Calculated properties

Q: What does r2SCAN+rVV10 give for the band of the Si-O stretch of O bonded to La and Si (the lower in wavenumber of 2 such; one mode per cell) at the reacting site before the step La-O-H* + HfCl4 → La-O-HfCl3* + HCl (earlier: LaCp3 binds at O-H and loses Cp as CpH, then H2O replaces the grafted group's Cp with OH, releasing CpH (twice)) on OH-terminated α-cristobalite SiO2(101) with 4.9 single Si-OH groups per nm² (slab model with a cell area of 1.6 nm²) (remark: not checked against measurements; other bonds also changed, which the equation doesn't show)?
A: The IR intensity per cell with the field normal to the surface is 0.2 km/mol.